Mg replacing Si in 4H-SiC (4H phase, silicon k position, q = -2, orientation-averaged, no scattering by free electrons or holes) was studied in PBEsol (partly with r²SCAN force constants) + T-matrix and Boltzmann transport (remark: the same calculation in r2SCAN missed its lab check on dopants that give free carriers; the defect's scattering is probably a little low), where its concentration of defects at which the phonon thermal conductivity at 300 K falls by 10% equals 1.6e+19 per cm³ and its concentration of defects at which the phonon thermal conductivity at 300 K falls by 50% equals 3.2e+20 per cm³.
Within binary-encounter-Bethe (BEB) theory on Hartree-Fock orbitals with an ωB97M-V threshold, gaseous Sn(vinyl) (name: vinyltin) (remark: not checked against measurements) is found to have a Maxwell-averaged electron ionisation rate coefficient ⟨σv⟩ at T_e = 2 eV of 1.4e-15 m³/s, a Maxwell-averaged electron ionisation rate coefficient ⟨σv⟩ at T_e = 3 eV of 6.6e-15 m³/s, a Maxwell-averaged electron ionisation rate coefficient ⟨σv⟩ at T_e = 5 eV of 2.7e-14 m³/s and a Maxwell-averaged electron ionisation rate coefficient ⟨σv⟩ at T_e = 10 eV of 9.8e-14 m³/s.
the reaction Ti(Cp)* → Ti(cyclo[CCHCHCHCH])* + H* on N/Ti-terminated TiN(100) was studied in optB88-vdW//rev-vdW-DF2 (remark: the same calculation in rev-vdW-DF2 missed its lab check), where its forward activation barrier from the adsorbed reactant equals 1.51 eV.
gaseous InCl2(OEt) (name: dichloro(ethoxo)indium) was studied in ωB97M-V//ωB97X-D3(BJ), where its ΔE_relax (anion, neutral geometry → anion geometry) equals -1.36 eV.
F replacing Se in cristobalite-like GeSe₂ (I4̄2d, No. 122) was studied in HSE, where its F–Ge nearest-neighbour bond length for charge +1 equals 2.00 Å, its fluorine displacement from the lattice site in the +1 charge state equals 0.97 Å, its F–Ge nearest-neighbour bond length for charge 0 equals 1.76 Å, its fluorine displacement from the lattice site in the 0 charge state equals 0.87 Å, its F–Ge nearest-neighbour bond length for charge -1 equals 1.75 Å and its fluorine displacement from the lattice site in the -1 charge state equals 1.09 Å.
gas-phase negative ion formation via e⁻ + ZrFCl → ZrCl⁻ + F was studied in B2GP-PLYP-D3(BJ)//ωB97X-D3(BJ) (remark: not checked against measurements; spin-contaminated), where its thermodynamic threshold (T = 0 K) equals 5.81 eV.
Re_Mo–H_ad defect pair in a free-standing trigonal-prismatic (2H) MoTe₂ monolayer was studied in HSE (remark: the same atoms are lower as another defect; a hybrid suits the metal reservoir poorly; a lower bound, as the guest's own compounds aren't counted; not checked against measurements), where its neutral defect formation energy under Mo-rich conditions, with Re referenced to hcp Re and H to H₂ gas equals 2.68 eV and its neutral defect formation energy under Te-rich conditions, with Re referenced to hcp Re and H to H₂ gas equals 1.68 eV.
HI on the Ni/Si-terminated (111) surface of NiSi was studied in rev-vdW-DF2 (remark: this method missed its lab check; some starts fell apart, so it may be short-lived), where its adsorption energy E_ads (negative = bound) equals -0.39 eV.